DFT results

Formula; Symmetry; System; Theory; Remark; Result
theta-Al₂O₃; C2/m; vacancy on the Al sublattice (V_Al), on the Al site with 4 O neighbours at a mean 1.77 Å, net spin 1 μB at charge -2 and 0 μB at charge -3; DD-r2SCAN; "an unsure charge correction; such values missed their lab check"; "spectral width of the emission at T = 0 K (e⁻ capture, initial q = -2) 0.80 eV; free-to-bound emission linewidth at 0 K (hole capture in charge state -3) 0.80 eV"
In₀.₅Ga₀.₅As(110) (clean surface); -; etch step HCl(g) → Cl (on 1 In) + H (on 1 As) (HCl splitting its H-Cl bond, starting over In and As), 1.46 nm² cell; RPBE//r2SCAN+rVV10; "not checked against measurements; the alloy is an ordered stand-in"; "energy of adsorption before reaction (negative = favourable) -0.06 eV; energy of reaction (infinitely separated reactants to product) -0.59 eV; energy of the same dissociation from the separated reactants to its lowest product found, which may be bonded otherwise than in the equation -0.69 eV"